DFT results

compound	system	method	remark	result
Si(001)-(2×1):Cl at an in-plane strain of +3.0%	reaction GeH4(g) + Cl* → H* + GeH3Cl(g) (exchange with a surface group; the two bonds swap partners) at a surface Si atom, 2.51 nm² supercell	ωB97M-V//r2SCAN+rVV10 with a CCSD(T) cluster correction	not checked against measurements	activation energy from the adsorbed state 1.62 eV; apparent activation energy (TS relative to the separated reactants) 1.48 eV; reverse reaction barrier relative to the adsorbed product state 1.53 eV; effective energy barrier including the desorption step (largest climb from any state to any later state) 1.62 eV
hydroxylated α-cristobalite SiO₂(101) with 4.9 single silanols per nm²	reaction O-SiH3* + H2O2 → O-SiH2(OOH)* + H2 (co-reactant's ligand exchange; following O-H* + SiH3(NiPr2) → O-SiH3* + HNiPr2; the grafted Si is bonded to one O of the surface), 1.63 nm² supercell	ωB97M-V//r2SCAN+rVV10	r2SCAN+rVV10 missed its lab check on barriers; a lower path may exist	activation energy from the adsorbed state 1.45 eV; apparent activation energy (TS relative to the separated reactants) 0.80 eV; reverse reaction barrier relative to the adsorbed product state 1.85 eV